| Crystal | Symmetry | Case | Functional | Result | experimental value |
|---|---|---|---|---|---|
| zinc-blende InP | F-43m | -1.5% biaxial strain in the (001) plane | DFT (PBEsol) | harmonic average of the effective mass of holes over crystal directions 0.115 m₀; E(ε) − E(0) 3.289 meV per atom; direction-averaged in-plane stress σ$_{ip}$ (positive for tension) -1.392 GPa | unstrained InP (F-43m): hole mass = 0.4 m_e (averaged) |
| magnesite (MgCO$_{3}$) | R$\bar{3}$c | +1% biaxial strain parallel to (0001) | PBE+D3 | harmonic average of the effective mass of holes over crystal directions 3.182 m₀; E(ε) − E(0) 1.420 meV per atom; direction-averaged in-plane stress σ$_{ip}$ (positive for tension) 2.636 GPa | - |
| rock-salt BaSe | Fm-3m | - | DFT (PBE) | harmonic average of the effective mass of holes over crystal directions 0.497 m₀ | - |
| beta-SiC | - | uniaxial [001] strain of -1% | GFN1-xTB (tight binding) | harmonic average of the effective mass of holes over crystal directions 0.726 m₀; E(ε) − E(0) 0.860 meV per atom; uniaxial stress (tension positive) -2.429 GPa | unstrained SiC (3C, F-43m): hole mass = 0.45 m_e |